Calculated properties

Compound & System & Method & Remark & Shift in adsorption energy vs. the clean surface (positive if weaker) [eV] \\
\hline
H2 adsorbed on Mo(321) precovered with 1.8 PhEt per nm² & 1.67 nm² cell, PhEt: ethylbenzene & RPBE//rev-vdW-DF2 & the same calculation in rev-vdW-DF2 missed its lab check on clean surfaces; it may split as it lands; the clean surface's cell may differ in width & 0.27 \\